We ran HSE03 on a neutral zirconium vacancy defect (Vac(Zr)) in Zr₂Ti₃C₅ in R-3m, no. 166 (supercell size: 40 atoms) and found that its N(E) within ~0.4 eV of EF is 0.231 states/eV per atom.
When bismuth at the germanium position (Bi(Ge)) (5-fold site) in Y₂TaPt₄Ge₃ in C222, no. 21 (1/9 substitution) is calculated with HSE12s, the N(E) within ~0.4 eV of EF is 0.404 states/eV per atom.
We ran DFT (r2SCAN) on niobium at the hafnium position (Nb(Hf)) in HfZrN₂ in P-6m2, no. 187 (1/9 substitution) and found that its N(E) within ~0.4 eV of EF is 0.260 states/eV per atom.
When antimony at the aluminum position (Sb(Al)) (12-fold site) in ε-Fe₅Al₈ (1/16 substitution) is calculated with DFT (r2SCAN), the N(E) within ~0.4 eV of EF is 0.412 states/eV per atom, the spin polarisation near the Fermi level is -20.99 % and the maximum atom-resolved spin moment is 2.165 μ_B.
We ran HSE03 on arsenic at the tellurium position (As(Te)) (site 2 of 3) in Hf₂STe₃ in Pm, no. 6 (1/12 substitution) and found that its N(E) within ~0.4 eV of EF is 0.179 states/eV per atom.
We ran v2-sregTM on a neutral tantalum vacancy defect (Va(Ta)) (site 4 of 4) in Ta₇VC₈ in P-1, no. 2 (supercell size: 32 atoms) and found that its N(E) within ~0.4 eV of EF is 0.329 states/eV per atom.
We ran EV93 on phosphorus at the germanium position (P(Ge)) (site 4 of 8) in Sn₃Si₅Ge₈ in R3m, no. 160 (4.17% P doping) and found that its N(E) within ~0.4 eV of EF is 0.136 states/eV per atom.
When erbium at the titanium position (Er(Ti)) in C54 titanium disilicide in Fddd, no. 70 (1/12 substitution) is calculated with DFT-PBEsol, the N(E) within ~0.4 eV of EF is 0.533 states/eV per atom, the spin polarisation near the Fermi level is -24.21 %, the net spin magnetisation per cell is 2.73 μ_B and the maximum atom-resolved spin moment is 2.691 μ_B.
When NbAgIn in Cmcm, no. 63 is calculated with r2SCAN+SOC, the N(E) within ~0.4 eV of EF is 0.836 states/eV per atom.
We ran LDA (VWN) on Ta₅Nb in R-3m, no. 166 and found that its N(E) within ~0.4 eV of EF is 1.008 states/eV per atom.
When lead at the hafnium position (Pb(Hf)) (next to 2 C and 4 N) in Hf₃CN₂ in P4/mmm, no. 123 (1/24 substitution) is calculated with DFT-PBEsol, the N(E) within ~0.4 eV of EF is 0.255 states/eV per atom.
When tantalum at the scandium position (Ta(Sc)) in ScPt₂Si₂ in P4/nmm, no. 129 (1/8 substitution) is calculated with r2SCAN+SOC, the N(E) within ~0.4 eV of EF is 0.362 states/eV per atom.
We ran DFT (LDA) on a neutral cobalt vacancy defect (Vac(Co)) in NbCo₂Al₃ in P4/mmm, no. 123 (supercell size: 24 atoms) and found that its N(E) within ~0.4 eV of EF is 0.541 states/eV per atom.
We ran DFT-PBEsol on chlorine at the selenium position (Cl(Se)) (next to 2 Pt and 1 Ta) in a sheet of TaPtS₂Se₂ (12.5% Cl doping) and found that its N(E) within ~0.4 eV of EF is 0.239 states/eV per atom.
We ran DFT (r2SCAN) on platinum at the rhodium position (Pt(Rh)) in HfRh₂Zn in Fm-3m, no. 225 (1/16 substitution) and found that its N(E) within ~0.4 eV of EF is 0.339 states/eV per atom.
When SrIrCuO₅ in C2/c, no. 15 is calculated with hybrid DFT (HSE06), the N(E) within ~0.4 eV of EF is 0.037 states/eV per atom, the spin polarisation near the Fermi level is -21.84 % and the maximum atom-resolved spin moment is 0.720 μ_B.
We ran DFT (r2SCAN) on molybdenum at the tungsten position (Mo(W)) in Nb₄WC₂N₃ in P-6m2, no. 187 (1/4 substitution) and found that its N(E) within ~0.4 eV of EF is 0.326 states/eV per atom.
When a neutral C vacancy (site 2 of 2) in Zr8In2C3N3 in P-3m1 (48-atom cell) is calculated with DFT (r2SCAN), the N(E) within ~0.4 eV of EF is 0.316 states/eV per atom.
When MoPdSe₄ in P2₁/c, no. 14 is calculated with AM05, the N(E) within ~0.4 eV of EF is 0.598 states/eV per atom.
We ran SOGGA on CuMnSeTe in Cm, no. 8 and found that its N(E) within ~0.4 eV of EF is 0.518 states/eV per atom and its maximum atom-resolved spin moment is 3.874 μ_B.
When indium at the gallium position (In(Ga)) (site 2 of 3) in La₂Rh₃CuGa₄ in P-4m2, no. 115 (1/16 substitution) is calculated with SOGGA, the N(E) within ~0.4 eV of EF is 0.682 states/eV per atom.
We ran rMS-RPBEl on Hf₃P in Cmcm, no. 63 and found that its N(E) within ~0.4 eV of EF is 0.653 states/eV per atom.
When neutral interstitial palladium (Pdᵢ) in Ca₂Pd₃Sb₄ in I4/mmm, no. 139 (supercell size: 36 atoms) is calculated with DFT (r2SCAN), the N(E) within ~0.4 eV of EF is 0.363 states/eV per atom.
We ran BEEF-vdW on a neutral niobium vacancy defect (Vac(Nb)) in TiNbSi₄ in C2/m, no. 12 (supercell size: 36 atoms) and found that its N(E) within ~0.4 eV of EF is 0.333 states/eV per atom.
We ran DFT-PBEsol on Sc₃Ru₂Au in P4/mmm, no. 123 and found that its N(E) within ~0.4 eV of EF is 0.431 states/eV per atom.
We ran HSEsol on La₇Ir₃ in P6₃mc, no. 186 and found that its N(E) within ~0.4 eV of EF is 0.874 states/eV per atom.
We ran r2SCAN+rVV10 on Cu substituting for Fe in Fe2AlSi in P4/mmm (1 in 16) and found that its N(E) within ~0.4 eV of EF is 0.634 states/eV per atom.
We ran AM05 on Zr₂S in P6₃/mmc, no. 194 and found that its N(E) within ~0.4 eV of EF is 0.588 states/eV per atom.
When Nb₆Mo₂CoNi₃Cu₄ in Fmm2, no. 42 is calculated with DFT (r2SCAN), the N(E) within ~0.4 eV of EF is 0.859 states/eV per atom, the spin polarisation near the Fermi level is 0.32 % and the maximum atom-resolved spin moment is 1.449 μ_B.
When zinc at the silicon position (Zn(Si)) in Hf₃Si₂ in P4/mbm, no. 127 (1/12 substitution) is calculated with rMS-RPBEl, the N(E) within ~0.4 eV of EF is 0.680 states/eV per atom.
We ran DFT (LDA) on manganese at the iron position (Mn(Fe)) in FeNi₂W in P4/mmm, no. 123 (25% Mn doping) and found that its N(E) within ~0.4 eV of EF is 0.827 states/eV per atom.
We ran hybrid DFT (HSE06) on a neutral germanium vacancy defect (Vac(Ge)) (site 11 of 11) in Sn₅Ge₁₁ in P1, no. 1 (supercell size: 48 atoms) (remark: doubtful) and found that its N(E) within ~0.4 eV of EF is 0.145 states/eV per atom.